Crystal	Case	Functional	Remark	Result
a-InGeTeSe (atomic ratio In:Ge:Te:Se = 11:44:18:27)	-	r2SCAN+rVV10	a learned potential made the glass	gravimetric density 5.318 g/cm³; Young's modulus 34.862 GPa; mean coordination number ⟨r⟩ 3.260; average bond distance 2.622 Å; energy of formation ΔEf -0.108 eV/atom
an amorphous solid of 57.5% CaO, 27.7% Al2O3, 7.9% SiO2, 6.9% MgO by moles	-	r2SCAN+rVV10	a learned potential made the glass	harmonic specific heat at 500 K 0.924 kJ/(kg K); harmonic specific heat at 600 K 0.962 kJ/(kg K)
a-SrTiO3	silicon replacing titanium	HSE	this method failed its lab check; a learned potential made the glass; the carrier often lies away from the defect	standard deviation of the (0/-1) charge transition level above the VBM across sites 0.16 eV; standard deviation of the (-1/-2) charge transition level above the VBM across sites 0.14 eV
a-In33Ge5.8O61.2	-	r2SCAN+rVV10	a learned potential made the glass	specific mass 6.53 g/cm³